Calculated properties

We ran OFR2 on a substitutional lead impurity at the silver site in Ag₂SiTe₃ in Cm (1 out of 12) (remark: doubtful: it includes the strain energy of another functional's geometry) and found that its substitution energy is 0.4 eV.

When Ag substituting for Zr in ZrS in P4/nmm (1 in 16) is calculated with PET-OMAD-S (machine-learned potential), the substitution energy is 2.6 eV.

When In substituting for La (site 1 of 4) in H-type La2Si2O7 in P-1 (1 in 8) is calculated with r2SCAN meta-GGA, the substitution energy is 6.7 eV.

When a substitutional mercury impurity at the silver site (site 2 of 3) in Ni₂AgIn in P6̄m2 (1 out of 9) is calculated with r2SCAN+SOC (remark: doubtful: it includes the strain energy of another functional's geometry), the substitution energy is -0.6 eV.

We ran SevenNet-l3i5+D3(BJ) (machine-learned potential) on a substitutional tellurium impurity at the phosphorus site (site 3 of 10) in BaSi₇P₁₀ in P1 (1 out of 20) and found that its substitution energy is 0.6 eV.

We ran HSE06 hybrid DFT on a substitutional gold impurity at the copper site in Bi₂CuO₄ in I4/mmm (1 out of 5) (remark: doubtful: it includes the strain energy of another functional's geometry) and found that its substitution energy is 0.6 eV.

We ran rev-vdW-DF2 on Ti substituting for Sc (site 2 of 2) in Sc4In2AlN7 in C2/m (1 in 8) (remark: doubtful: it includes the strain energy of another functional's geometry) and found that its substitution energy is 1.0 eV.

When a substitutional copper impurity at the magnesium site in MgZn₂O₃ in C222₁ (1 out of 8) is calculated with r2SCAN meta-GGA, the substitution energy is 5.0 eV.

When a substitutional carbon impurity at the nitrogen site in fluorite-type UN₂ (1 out of 32) is calculated with HSE06 hybrid DFT, the substitution energy is 4.0 eV.

When a substitutional palladium impurity at the titanium site in 1T-TiS₂ (1 out of 9) is calculated with PET-OMat-S (machine-learned potential) (remark: doubtful: it includes the strain energy of another functional's geometry), the substitution energy is 3.7 eV.

When a substitutional silver impurity at the tantalum site in 6H-Ba₄Ta₂O₉ in P6₃/m (1 out of 4) is calculated with BEEF-vdW, the substitution energy is 12.3 eV.

When a substitutional phosphorus impurity at the selenium site (site 5 of 5) in Hf₂TiSSe₅ in Cm (1 out of 15) is calculated with rVV10, the substitution energy is 1.5 eV.